Calculated properties

Formula  Symmetry  Case  Theory  Remark  Result
the reaction 5 Ni(dmap)2(g) + 13 Al(C2H5)3(g) → Ni5Al3(s) + 10 Al(C2H5)2(dmap)(g) + 19/2 C2H4(g) + 19/2 C2H6(g)  -  dmap: 1-dimethylamino-2-propoxide  RPBE//rev-vdW-DF2  this method missed its lab check, putting depositions too far uphill  ΔE_rxn (electronic) -23.10 eV; Gibbs reaction energy at 200 °C, all gases at 1 bar each -28.91 eV; Gibbs reaction energy at 300 °C, all gases at 1 bar each -30.07 eV; Gibbs reaction energy at 400 °C, all gases at 1 bar each -31.19 eV
orthorhombic Sb2Se3  #62  magnesium interstitial defect  r²SCAN+rVV10 with HSE06 band edges  a further charge may be stable; a lower state may be missing  q_max (stable charge states) 2 e; lowest stable charge state 0.00 e